* barium bismuth scandium oxide (Ba₃BiSc₂O₉) (#164): DFT (r2SCAN) net magnetization 0.07 Bohr magnetons per atom
* Cl₂FMnRb (#123): r2SCAN+U shifted to the HSE06 gap long-wavelength index of refraction 1.68, electronic contribution to the dielectric constant 2.81, n at 589 nm 1.70, optical birefringence (λ → ∞) 0.079, birefringence at 589 nm 0.086, reciprocal dispersive power 46